Calculations on Cs2Li4Br5Cl (I-42m) (at 1.5 GPa) with DFT-r2SCAN yield a calculated smallest direct gap of 5.611 eV.
Calculations on SrInS2Cl (C2/m) with DD-r²SCANH yield a calculated smallest direct gap of 3.771 eV.
Calculations on Na2TaBiO6 (R3) (at 2 GPa) with DFT-HSE06 yield a calculated smallest direct gap of 3.205 eV.
With PBEsol+D3(BJ), we obtain for BaSr2CdTe4 (P2/m) a calculated smallest direct gap of 0.523 eV.